DFT results

Compound & System & Method & Remark & Cation–anion polar displacement along the film normal in cation plane 1 [Å] & Cation–anion polar displacement along the film normal in cation plane 2 [Å] & Cation–anion polar displacement along the film normal in cation plane 3 [Å] & Cation–anion polar displacement along the film normal in cation plane 4 [Å] & Cation–anion polar displacement along the film normal in cation plane 5 [Å] & Cation–anion polar displacement along the film normal in cation plane 6 [Å] \\
\hline
t-KNbO$_{3}$(001) (space group P4mm) between Ir-terminated IrAl(001) electrodes in short circuit & 16 cation planes thick, ending in NbO2 below and KO above, CsCl-type IrAl strained to fit the film, abrupt single-domain model, polarized toward the top interface, reached by spontaneous reversal from the opposite polarity, planes counted from the interface that the polarization points away from & r2SCAN+rVV10 & not checked against measurements; the electrode is strained by up to 6.1% & 0.02 & 0.13 & 0.14 & 0.09 & 0.14 & 0.09 \\
a shorted capacitor of polar (Pca21) ZrO2 (111) between Ru(0001) electrodes & 6 cation planes thick, hcp Ru strained to fit the film, abrupt single-domain model, polarization counted from cubic fluorite, with 1/2 N added for each outermost cation at its top interface, polarized away from the top interface, planes counted from the interface that the polarization points away from & r2SCAN+rVV10 & not checked against measurements & 0.18 & 0.17 & 0.17 & 0.17 & 0.17 & 0.22 \\
IrO$_{2}$(110)/BaTiO$_{3}$(001)/IrO$_{2}$(110) capacitor (P4mm film, O-terminated electrodes) under short-circuit conditions & 11 cation planes thick, ending in BaO, rutile IrO2 strained to fit the film, single domain, polarity named as it started, planes counted from the interface that the polarization points away from & r2SCAN+rVV10 & not checked against measurements; the film didn't stay uniform, so its phase and any polarization are only the starting ones; an interface reacted & 0.53 & 0.18 & 0.05 & 0.10 & 0.08 & 0.10 \\